Computed values

We ran r2SCAN on Ge₂Te in Cmcm and found that its density is 5.26 g/cm³, its energy above competing phases is 40 meV/atom, its cohesive energy is 3.35 eV/atom and its states at Fermi level is 0.11 per eV per atom.
We ran r2SCAN on Sc₄B₃Bi in P3m1 and found that its density is 5.27 g/cm³, its energy above competing phases is 64 meV/atom, its cohesive energy is 5.31 eV/atom and its states at Fermi level is 0.47 per eV per atom.
We ran r2SCAN on Ag₃ZnFe₃F₁₄ in R3̄m and found that its density is 4.70 g/cm³, its energy above competing phases is 35 meV/atom and its cohesive energy is 3.91 eV/atom.
We ran r2SCAN on Ca₂CuIn in P2₁/m and found that its density is 4.02 g/cm³, its energy above competing phases is 67 meV/atom, its cohesive energy is 2.92 eV/atom and its states at Fermi level is 0.62 per eV per atom.
We ran r²SCAN+rVV10 on Cs₁₂CrAs₁₄O₄I₄ in P1 (without spin polarization) and found that its density is 4.16 g/cm³ and its cohesive energy is 3.19 eV/atom.
When PbTiO₂ in P2/c is calculated with r²SCAN+U+rVV10, the density is 7.77 g/cm³, the energy above competing phases is 49 meV/atom and the states at Fermi level is 0.14 per eV per atom.
When NaCl-type CrSe is calculated with r2SCAN, the density is 5.77 g/cm³, the energy above competing phases is 28 meV/atom, the cohesive energy is 3.70 eV/atom and the states at Fermi level is 0.39 per eV per atom. Experiment gives CrSe (P63/mmc) a density of 6.1 g/cm³.
We ran r²SCAN+U on Cu₃VO₃ in P2₁ and found that its density is 5.50 g/cm³, its energy above competing phases is 163 meV/atom and its states at Fermi level is 0.17 per eV per atom.